DFT-r2SCAN predicts that CaCuP [P-6m2] has a mean Bader basin volume (Ca) of 13.4 Å³, a mean Bader basin volume (Cu) of 16.9 Å³ and a mean Bader basin volume (P) of 25.2 Å³.
DFT-r2SCAN gives AgLaMgY [#216] a mean Bader basin volume (La) of 27.8 Å³, a mean Bader basin volume (Y) of 21.7 Å³, a mean Bader basin volume (Mg) of 26.1 Å³ and a mean Bader basin volume (Ag) of 35.4 Å³.
r2SCAN+rVV10 gives CdBr2 [R-3m] a mean Bader basin volume (Cd) of 16.8 Å³ and a mean Bader basin volume (Br) of 34.5 Å³.
DFT-r2SCAN gives BaPdInGe2 [I4mm] a mean Bader basin volume (Ba) of 26.2 Å³, a mean Bader basin volume (Pd) of 22.6 Å³, a mean Bader basin volume (In) of 24.4 Å³ and a mean Bader basin volume (Ge) of 22.6 Å³.
DFT-r2SCAN predicts that Au2S2Y7 [#44] has a mean Bader basin volume (Y) of 19.7 Å³, a mean Bader basin volume (Au) of 39.7 Å³ and a mean Bader basin volume (S) of 29.0 Å³.
r2SCAN+rVV10 gives Se2Si [#122] a mean Bader basin volume (Si) of 8.6 Å³ and a mean Bader basin volume (Se) of 34.0 Å³.
DFT-r2SCAN gives Rb3K2TlF6 [C2/m] a mean Bader basin volume (Rb) of 25.6 Å³, a mean Bader basin volume (K) of 20.1 Å³, a mean Bader basin volume (Tl) of 29.3 Å³ and a mean Bader basin volume (F) of 17.7 Å³.
DFT-r2SCAN gives In3Mg3Rh [#12] a mean Bader basin volume (Mg) of 7.6 Å³, a mean Bader basin volume (Rh) of 29.5 Å³ and a mean Bader basin volume (In) of 31.6 Å³.
DFT-r2SCAN predicts that Y3Pt2Ge3 [Cmcm] has a mean Bader basin volume (Y) of 15.5 Å³, a mean Bader basin volume (Pt) of 25.7 Å³ and a mean Bader basin volume (Ge) of 21.8 Å³.
r2SCAN+rVV10 predicts that Al2Ba2LaSb4 [#12] has a mean Bader basin volume (Ba) of 30.4 Å³, a mean Bader basin volume (La) of 24.1 Å³, a mean Bader basin volume (Al) of 12.8 Å³ and a mean Bader basin volume (Sb) of 46.5 Å³.
r2SCAN+rVV10 predicts that Rb4NaTl3Br8 [R-3m] has a mean Bader basin volume (Rb) of 29.2 Å³, a mean Bader basin volume (Na) of 11.1 Å³, a mean Bader basin volume (Tl) of 33.2 Å³ and a mean Bader basin volume (Br) of 44.8 Å³.
DFT-r2SCAN gives Pd3SbP [P21/c] a mean Bader basin volume (Pd) of 16.9 Å³, a mean Bader basin volume (Sb) of 21.1 Å³ and a mean Bader basin volume (P) of 14.2 Å³.
DFT-r2SCAN gives GeLa2Rh3 [#166] a mean Bader basin volume (La) of 19.8 Å³, a mean Bader basin volume (Rh) of 19.3 Å³ and a mean Bader basin volume (Ge) of 16.5 Å³.
r2SCAN+rVV10 predicts that LiNO2·H2O [#14] has a mean Bader basin volume (Li) of 3.2 Å³, a mean Bader basin volume (N) of 11.0 Å³, a mean Bader basin volume (H) of 1.9 Å³ and a mean Bader basin volume (O) of 16.5 Å³.
DFT-r2SCAN predicts that Mg6AuIn [P-6m2] has a mean Bader basin volume (Mg) of 8.8 Å³, a mean Bader basin volume (Au) of 55.1 Å³ and a mean Bader basin volume (In) of 55.3 Å³.
r2SCAN+rVV10 predicts that C12H12B2N4 [#14] has a mean Bader basin volume (C) of 10.4 Å³, a mean Bader basin volume (H) of 5.6 Å³, a mean Bader basin volume (B) of 7.7 Å³ and a mean Bader basin volume (N) of 16.4 Å³.